Computed values

At the HSE06 level, In₂ZrCl₆ (001) (C2/m, monoclinic) (d_slab = 5.7 Å) shows a calculated energy band gap of 3.42 eV. At the rev-vdW-DF2 level, a (110) slab of YZr₂Ga (around 8 Å in thickness, indices relative to the ordered structure's axes, outermost Zr exchanged for Ta) shows a calculated energy band gap of 0.00 eV. According to PBEsol+DMFT, the (11-20) surface of AgCu3Ni2Sn2 (R-3m) (4.3 Å film) has a calculated energy band gap of 0.00 eV. According to HSE06, MnAgZn (110) (P4/nmm, tetragonal) (d_slab = 5.9 Å) has a calculated energy band gap of 0.00 eV. According to HSE06, Pb₂SnS₂Te (11-20) (P-3m1, trigonal) (d_slab = 4.3 Å) has a calculated energy band gap of 2.03 eV. According to PBEsol, ZnCd₃SSe₂Te (Amm2, orthorhombic) has a calculated energy band gap of 0.00 eV. According to HSE06, BaPd₂Ag₄ (100) (I4/mmm, tetragonal) (d_slab = 10.5 Å) has a calculated energy band gap of 0.00 eV. According to PBEsol, Ag₂Cu₃ (10-11) (R-3m, rhombohedral) (d_slab = 4.7 Å) has a calculated energy band gap of 0.00 eV.